Task: estimate the DD-r²SCANH with spin-orbit coupling result for ordered Cd$_{1.5}$Zn$_{3.5}$Cl$_{8}$ in Pm.
Answer: theoretical band-gap energy 4.31 eV

Q: What does r²SCAN+rVV10 give for Cu$_{4}$Te$_{2}$SeCl in I$\bar{4}$2m?
A: The theoretical band-gap energy is 0.00 eV.

Q: What does r2SCAN meta-GGA give for PdCu$_{2}$Al$_{3}$ in P$\bar{3}$m1?
A: The theoretical band-gap energy is 0.00 eV.

Q: What does HSE06 hybrid DFT give for K2PbSi3O9 in P63/m?
A: The theoretical band-gap energy is 4.29 eV.

Q: What does HSE06 hybrid DFT give for In2SiO5 in P-1?
A: The theoretical band-gap energy is 4.13 eV.

Task: estimate the r2SCAN meta-GGA result for Ni$_{4}$IrPd$_{3}$ in P4/mmm.
Answer: theoretical band-gap energy 0.00 eV

Q: What does r2SCAN meta-GGA give for AgMg$_{6}$ScS$_{8}$ in Fm$\bar{3}$m?
A: The theoretical band-gap energy is 2.58 eV.

Q: What does HSE06 hybrid DFT give for GeN8Si5Sr in Cm, no. 8?
A: The theoretical band-gap energy is 4.63 eV.